DFT results

cubic LiPd2Sn (110) surface [Fm-3m, No. 225], 8.9 Å film
functional: r2SCAN
work function Φ: 4.27 eV

TaNb3Ru4 [Cmmm], (010) surface, 6.0 Å film
functional: RPBE
work function Φ: 3.86 eV

C54 TiGe2 [Fddd], (010) surface, 10.8 Å film
functional: PBEsol
work function Φ: 4.63 eV

trigonal PdInSn2 (11-20) surface [P-3m1, No. 164], 4.5 Å film
functional: PBEsol
work function Φ: 4.43 eV

rhombohedral Sr2N (11-20) surface [R-3m, No. 166], 5.7 Å film
functional: r2SCAN
work function Φ: 2.23 eV

hexagonal MoP (11-20) surface, 9.6 Å film
functional: PBE
work function Φ: 4.53 eV

FeSi-type RuSi (001) surface, 9.4 Å film
functional: PBE
work function Φ: 4.51 eV

trigonal Ti2C (11-20) surface [R-3m, No. 166], 6.1 Å film
functional: PBEsol
work function Φ: 3.17 eV